Computed values

| Compound | System | Functional | Remark | Shortest bond length Hf-O [Å] | Longest bond length Hf-O [Å] | Bond length Hf-N (to the adsorbate) [Å] |
|---|---|---|---|---|---|---|
| hydroxyl-covered monoclinic HfO2(-111) with OH densities of 2.3 nm⁻² (terminal) and 2.3 nm⁻² (bridging) | surface Hf atom (bonded to 6 O, and to N of the adsorbate; 1.6 Å below the adsorbate-free surface's top heavy atom) beside the adsorbed product of the step O-Ta(NMe2)4* + H2O → O-Ta(NMe2)3(OH)* + HNMe2 (earlier: Ta(NMe2)5 binds at O-H and loses NMe2 as HNMe2), surface coverage 0.76 nm⁻² | r2SCAN+rVV10 | the product may have lower forms | 2.01 | 2.31 | 2.33 |